| formula | space group | functional | remark | result |
|---|---|---|---|---|
| Fm-3m Au(100) on P21/m Bi2In4S9(100) | - | r2SCAN+rVV10 | this method failed a lab check: work of separation | work of separation 0.612 J/m^2 |
| RbOCN | Ima2, orthorhombic | DFT-r2SCAN | - | bulk modulus B 22 GPa |